Compound  Symmetry  Case  Functional  Result
Mn3CoCu2Al6  P4/mmm  -  PBEsol  formation energy -0.30 eV per atom
IrCoSi2  P21  +3.6% biaxial strain in the (001) plane  PBEsol  lattice constant a 4.732 Å; lattice constant b 4.764 Å; lattice constant c 4.414 Å; density 10.26 g/cm³; mean distance to the nearest neighbour 2.358 Å; shortest distance from Co to its first shell of neighbours 2.290 Å
beta-molybdenum digermanide  -  -0.5% biaxial strain in the (001) plane  LDA  density of states within about 0.2 eV of the Fermi level 0.259 states/eV per atom; mean Fermi velocity 4.069 10⁵ m/s
SrCaZr2O6  I-42m  -2% uniaxial strain along [001]  PBEsol  energy relative to the unstrained cell 6.104 meV/atom; uniaxial stress, positive in tension -7.322 GPa